First-principles data

At the LAK level, K4TaNb3N8 [P-4] shows a hole mass (harmonic mean over directions) of 1.000 m_e and a median energy of the optical transitions of 5.590 eV.

At the r2SCAN level, Na2SeO4 [Cmcm] (+0.75% uniaxial strain parallel to [010]) shows a hole mass (harmonic mean over directions) of 3.230 m_e, an energy relative to the unstrained cell of 0.433 meV/atom and a uniaxial stress, positive in tension of 0.604 GPa.

According to PBEsol, cotunnite-type CdF2 (+3% (010) biaxial strain) (remark: doubtful: two programs disagree under PBEsol) has a hole mass (harmonic mean over directions) of 6.059 m_e.

According to TASK, BaMg2P2O8 [P-3] (-3% biaxial strain in the (0001) plane) (remark: doubtful) has a hole mass (harmonic mean over directions) of 4.946 m_e.

At the mTASK level, ZnZrO3 [R3c] (remark: doubtful) shows a hole mass (harmonic mean over directions) of 3.061 m_e.

According to SCAN, Ga2AlB3N6 [P-62m] (remark: doubtful) has a hole mass (harmonic mean over directions) of 0.690 m_e.

According to PBEsol, InAl7As7P [Cm] ((100) plane strained biaxially by +3%, remaining dimensions unchanged) has a hole mass (harmonic mean over directions) of 0.201 m_e, an energy relative to the unstrained cell of 21.25 meV/atom and a mean in-plane stress, positive in tension of 4.627 GPa.

At the r2SCAN level, Li2BaSiO4 [I-42m] ((100) plane strained biaxially by +2%, remaining dimensions unchanged) shows a hole mass (harmonic mean over directions) of 1.345 m_e, a median energy of the optical transitions of 11.29 eV, an energy relative to the unstrained cell of 5.054 meV/atom and a mean in-plane stress, positive in tension of 3.562 GPa.

At the r2SCAN level, CdHgZn2S4 [P1] shows a hole mass (harmonic mean over directions) of 0.341 m_e and an energy relative to the I-4 order of 14.53 meV/atom.

At the GLLB-SC level, PbMg2Se2Te [Immm] (+2.25% uniaxial strain along [001]) shows a hole mass (harmonic mean over directions) of 0.160 m_e.

According to PBEsol, chalcopyrite AgGaTe2 (+0.5% uniaxial strain parallel to [110]) (remark: doubtful: the gap is so narrow that the bands may be inverted) has a hole mass (harmonic mean over directions) of 0.075 m_e.

At the vdW-DF2 level, Cs2InH5 [P4/mmm] shows a hole mass (harmonic mean over directions) of 0.906 m_e.

At the PBEsol level, Zn5S4Te [I-4] shows a hole mass (harmonic mean over directions) of 0.346 m_e.

According to LAK, InAl3As2P2 [Pm] (on the lattice of GaAl3As2P2) has a hole mass (harmonic mean over directions) of 0.336 m_e.

At the PBEsol level, CdZn7S6Se2 [P3m1] shows a hole mass (harmonic mean over directions) of 0.376 m_e.

At the r2SCAN level, Zr3Pt2NiSi3 [Imm2] (fixed Ti3Pt2NiSi3 cell) shows a hole mass (harmonic mean over directions) of 1.131 m_e.

At the MS1 level, K2HgCl4 [C2/m] (remark: doubtful) shows a hole mass (harmonic mean over directions) of 1.928 m_e.

According to r2SCAN, Ag2HfSO6 [R3] has a hole mass (harmonic mean over directions) of 1.663 m_e and a median energy of the optical transitions of 8.373 eV.

At the PBEsol level, Tl4MnSnF12 [R-3m] (-1% (0001) biaxial strain) shows a hole mass (harmonic mean over directions) of 2.418 m_e, a largest spin moment on one atom of 2.677 μB, an energy relative to the unstrained cell of 0.593 meV/atom and a mean in-plane stress, positive in tension of -0.300 GPa.

At the r2SCAN+rVV10 level, RbAgF6 [R-3] shows a hole mass (harmonic mean over directions) of 5.057 m_e.

At the rSCAN level, CsCl-type CaO (2 GPa) shows a hole mass (harmonic mean over directions) of 0.739 m_e.

According to LDA, ScBr2I [C2/m] (-2.4% (001) biaxial strain) (remark: doubtful) has a hole mass (harmonic mean over directions) of 0.745 m_e.

At the LDA level, Cu2CdSiSe4 [Pmn21] (remark: doubtful: the gap is so narrow that the bands may be inverted) shows a hole mass (harmonic mean over directions) of 0.164 m_e.

At the r2SCAN level, Mg2AuInS4 [I-42m] (remark: doubtful) shows a hole mass (harmonic mean over directions) of 0.578 m_e.